Q: What does DFT-HSE06 give for S_Cl (site 2 of 2) in Rb4AuICl2 (space group P2/m, monoclinic) (1 in 8) (remark: doubtful)?
A: The maximum spin magnetic moment on a single atom is 0.885 μB.

Task: estimate the HISS result for AgMnSe2 (space group R3m, rhombohedral) (remark: not the ground state).
Answer: maximum spin magnetic moment on a single atom 4.271 μB

Task: estimate the DFT-r2SCAN result for W_Zr in cubic perovskite barium zirconate (1 in 8) (remark: doubtful).
Answer: maximum spin magnetic moment on a single atom 0.944 μB

Task: estimate the HSE12 result for the (11-20) facet of Tl2MnSnCl6 (space group R-3, rhombohedral) (11.1 Å film) (remark: not the ground state; doubtful: the result may have an error that comes from the set-up or the analysis).
Answer: maximum spin magnetic moment on a single atom 4.582 μB

Q: What does DFT-HSE06 give for Br_O (site 4 of 4) in Ba2VO4 (space group P21/c, monoclinic) (1 in 16) (remark: doubtful: two programs disagree under PBEsol)?
A: The maximum spin magnetic moment on a single atom is 1.290 μB.

Q: What does vdW-DF-C09 give for Hf2MoO6 (space group C2/m, monoclinic)?
A: The maximum spin magnetic moment on a single atom is 1.584 μB.

Task: estimate the DFT-PBEsol result for the (100) surface of K2CuVSe4 (space group Fddd) (5.5 Å film).
Answer: maximum spin magnetic moment on a single atom 1.809 μB

Task: estimate the DFT-PBEsol result for jimboite (Mn3B2O6) (remark: not the ground state).
Answer: maximum spin magnetic moment on a single atom 4.307 μB

Task: estimate the DFT-HSE06 result for the (11-20) facet of SrMnTeO6 (space group P312, trigonal) (7.6 Å film).
Answer: maximum spin magnetic moment on a single atom 2.728 μB

Q: What does DFT (LDA) give for CdMn2Br6 (space group P-31m)?
A: The maximum spin magnetic moment on a single atom is 4.270 μB.

Task: estimate the r2SCAN+rVV10 result for Ba2MnTe3 (space group Pnma, orthorhombic) (remark: not the ground state).
Answer: maximum spin magnetic moment on a single atom 4.476 μB

Q: What does DFT-r2SCAN give for the (1 1 0) facet of Sc5RhIn4 (space group P4/mmm, tetragonal) (8.9 Å film)?
A: The maximum spin magnetic moment on a single atom is 0.382 μB.

Q: What does LDA+U+SOC give for the (0001) surface of PuCl3 (space group P63/m) (6.2 Å film)?
A: The maximum spin magnetic moment on a single atom is 4.683 μB and the largest single-atom μ_orb (magnitude) is 3.647 μB.

Q: What does DFT-r2SCAN give for Se_Cl in Rb2LiLuCl6 (space group Fm-3m, cubic) (8.33% Se) (remark: doubtful)?
A: The maximum spin magnetic moment on a single atom is 0.597 μB.

Task: estimate the HISS result for AgCuO2 (space group P63/mmc, hexagonal).
Answer: maximum spin magnetic moment on a single atom 1.108 μB

Q: What does PBEsol+U give for SrCuO6I (space group P312, trigonal)?
A: The maximum spin magnetic moment on a single atom is 0.905 μB.

Q: What does DFT (LDA) give for MnRh2S4 (space group I41/amd, tetragonal)?
A: The maximum spin magnetic moment on a single atom is 4.071 μB.

Task: estimate the TM result for NiPSe3 (space group R-3) (remark: not the ground state).
Answer: maximum spin magnetic moment on a single atom 1.293 μB

Task: estimate the BLYP+U result for nickel oxide (space group R-3m, rhombohedral).
Answer: maximum spin magnetic moment on a single atom 1.723 μB
Measurements on it find an ordered moment of 2 μB (rhombohedral, for Ni, neutron diffraction).

Q: What does DFT-HSE06 give for FeBi2F8 (space group C2/m, monoclinic)?
A: The maximum spin magnetic moment on a single atom is 3.595 μB.

Task: estimate the DFT-r2SCAN result for neutral V_Pb (site 1 of 3) in ordered PbS0.25Se0.75 (space group Pmm2, orthorhombic) (32-atom cell).
Answer: maximum spin magnetic moment on a single atom 0.000 μB

Q: What does TASK give for ScVAsPO8 (space group Cm, monoclinic)?
A: The maximum spin magnetic moment on a single atom is 1.987 μB.

Task: estimate the LAK result for N_O (5-fold site) in Ca6TiO8 (space group Fm-3m, cubic) (6.25% N) (remark: doubtful: the cells may be in different spin or electronic states, so their differences needn't come from the stated change).
Answer: maximum spin magnetic moment on a single atom 0.583 μB

Q: What does DFT-PBEsol give for Sr3IrO6 (space group R-3, rhombohedral) (remark: not the ground state; doubtful: two programs disagree under PBEsol)?
A: The maximum spin magnetic moment on a single atom is 1.311 μB.

Q: What does WC give for tavorite LiFeSO4F (space group P-1, triclinic)?
A: The maximum spin magnetic moment on a single atom is 3.575 μB.

Q: What does HSE12 give for the (1 0 0) facet of Mg2MnSe3 (space group Imm2, orthorhombic) (6.3 Å film) (remark: not the ground state)?
A: The maximum spin magnetic moment on a single atom is 4.545 μB.

Q: What does DFT-HSE06 give for a 2D form of MnSnS4 (space group P2/m, monoclinic) (3 layers)?
A: The maximum spin magnetic moment on a single atom is 3.578 μB.

Q: What does TASK give for the (11-20) facet of BaFeO6I (space group P312, trigonal) (7.9 Å film) (remark: not the ground state)?
A: The maximum spin magnetic moment on a single atom is 3.303 μB.

Q: What does DFT-r2SCAN give for neutral H_i in KAcCl4 (space group P4/mmm, tetragonal) (24-atom cell) (remark: doubtful)?
A: The maximum spin magnetic moment on a single atom is 0.884 μB.

Q: What does DFT (LDA) give for MnPtSeS3 (space group Pm, monoclinic) (remark: not the ground state)?
A: The maximum spin magnetic moment on a single atom is 2.786 μB.

Q: What does BEEF-vdW give for Pu2SOF2 (space group P-4m2, tetragonal)?
A: The maximum spin magnetic moment on a single atom is 5.046 μB.

Q: What does r2SCAN+rVV10 give for Ga14Se7BiTe13 (space group P1, triclinic) (remark: doubtful)?
A: The maximum spin magnetic moment on a single atom is 0.063 μB.